Compound & System & Theory & Remark & E$_{bind}$ of F (isolated-atom reference, positive = stable against loss of the atom), same charge 0 with and without the atom [eV] \\
\hline
near-interface N_O plus F in an a-Al$_{2}$O$_{3}$/a-InGaZnO$_{4}$ stack & depth in a-InGaZnO$_{4}$ = 2.5 Å, relative to interface 1 & HSE06 hybrid DFT & one site in one model; not checked against measurements & 3.09 \\